DFT results

Compound & Case & Method & Remark & Shortest bond from adsorbate C to surface Ru [Å] & Shortest bond from adsorbate O to surface Ru [Å] & C-H bond length within the adsorbate [Å] & C-O bond length within the adsorbate [Å] \\
\hline
HCO adsorbed on the (0001) surface of ruthenium precovered with 0.6 p-cymene per nm² & 1.59 nm² cell, cymene: p-cymene & rev-vdW-DF2 & an adsorbed state may be short-lived & 1.98 & 2.15 & 1.11 & 1.28 \\